Computed values

| crystal | symmetry | functional | enthalpy of formation [eV per atom] | lab value |
|---|---|---|---|---|
| tetragonal Cl4OW | I4, No. 79 | optB86b-vdW | -1.39 | formation enthalpy = -671.11 kJ/mol (single crystal, 298.15 K, solution calorimetry) |